First-principles data

Crystal; Space group; Theory; Lowest optical phonon at the zone centre (negative if imaginary) [cm⁻¹]; Mean electronic relative permittivity; Long-wavelength refractive index (mean over directions)
lanthanum copper oxyselenide; P4/nmm; DFT (PBEsol); 57.42; 8.362; 2.892